Computed values

compound	symmetry	method	result
Zr3Se2Te4	P-3m1	r2SCAN+D3(BJ)	incompressibility 29 GPa
Y3LiNiCuAl3	P-6	PBEsol	C33 113.9 GPa; C44 46.16 GPa; polycrystalline Poisson's ratio ν (Hill average) 0.299; polycrystalline longitudinal elastic wave velocity vl 5.088 km s⁻¹; polycrystalline transverse sound velocity 2.725 km s⁻¹; Debye temperature (elastic) 339.9 K